Computed values

Compound; System; Method; Remark; log10 of the equilibrium fractional coverage by the intact molecule at 250 °C, ignoring reactions
bare Cu(111) surface; "H2O adsorbed on a full inhibitor layer of methanesulfonic acid (bound by MeSO3H → CH3SO3* + ½ H2; 5.4 per nm²), 1.48 nm² cell, gas at 10 Pa"; transition-state theory on optB88-vdW//r2SCAN+rVV10; "r2SCAN+rVV10 missed its lab check on layers' densities and losses; includes a rearrangement of the surface"; -9.7